First-principles data

Crystal; Symmetry; System; Functional; Vacuum work function [eV]
zirconium zinc antimonide (Zr4ZnSb); P4/mcc; (101) face, film thickness 4.3 Å; SG4; 3.7
ZrTaC2; -; (010) film, about 9 Å thick, with W for the outermost Ta; DFT (PBEsol); 3.6